Simulation summary

We ran rev-vdW-DF2 on the band of the C-N stretch of N bonded to C and Mo (mixed with the skeletal bend at C bonded to three C and N; Mo-N stretch of N bonded to C and Mo; one mode per cell) at the reacting site after the step O-H* + Mo(NtBu)2(NMe2)2 → O-Mo(NtBu)2(NMe2)* + HNMe2 on hydroxylated α-cristobalite SiO2(101) (single silanols, 4.9 OH/nm²) (supercell cross-section 1.6 nm²) (remark: such values missed their lab check in r2SCAN+rVV10; the product may have lower forms) and found that its vibrational frequency in the harmonic approximation is 1232 cm^-1. We ran rev-vdW-DF2 on the band of the rock of CH3 bonded to Si (the highest in wavenumber of 3 such; 3 modes per cell) at the reacting site after the step O-H* + SiMe3(NMe2) → O-SiMe3* + HNMe2 on OH/H-terminated Si(100)-(2×1) (one of each per dimer, all OH on the same side of the dimer row) (supercell cross-section 1.2 nm²) (remark: the product may have lower forms) and found that its intensity-weighted mean harmonic frequency is 842 cm^-1. We ran rev-vdW-DF2 on the band of the symmetric C-H stretch of CH3 bonded to O (one mode per cell) at the reacting site after the step O-H* + Hf(MeCp)2Me(OMe) → O-Hf(MeCp)2(OMe)* + CH4 on hydroxylated α-Al2O3(0001), with 15.3 bridging OH per nm² (1.4 nm² cell) (remark: such values missed their lab check in r2SCAN+rVV10; the product may have lower forms) and found that its vibrational frequency in the harmonic approximation is 2847 cm^-1.